compound & symmetry & theory & modulus of rigidity (G) [GPa] & modulus of elasticity [GPa] \\
\hline
Ge$_3$SiO$_8$ & C2/m & r2SCAN meta-GGA & 165 & 410 \\
CoPdCu$_6$ intermetallic & Fm$\bar{3}$m & r2SCAN meta-GGA & 58 & 155 \\
V$_3$MoAl$_2$C$_2$ (vanadium molybdenum aluminum carbide) & P6$_3$/mmc & r2SCAN meta-GGA & 135 & 328 \\
CoAl$_4$ intermetallic & Cmmm & r2SCAN meta-GGA & 76 & 188 \\
Ni$_5$Pt$_7$ intermetallic & P4/mmm & r2SCAN meta-GGA & 93 & 247 \\
NaHg$_4$SbTe$_3$ & P$\bar{4}$3m & r2SCAN+rVV10 & 16 & 41 \\
TaVCrB$_2$ (tantalum vanadium chromium boride) & I4/m & r2SCAN meta-GGA & 214.1 & 508 \\
Fe$_6$BeGa intermetallic & I4$_1$/amd & GGA-PBEsol & 66 & 175 \\
LiMg$_7$Fe$_8$Ge$_8$ (lithium magnesium iron germanide) & P4mm & r2SCAN meta-GGA & 43 & 108 \\
Hf3Tc4Zn & Im-3m & r2SCAN meta-GGA & 82 & 216 \\
Li$_5$CaF$_7$ (lithium calcium fluoride) & Cmcm & r2SCAN meta-GGA & 46 & 114 \\
YPtGe (yttrium platinum germanide) & I4$_1$md & r2SCAN meta-GGA & 36 & 99 \\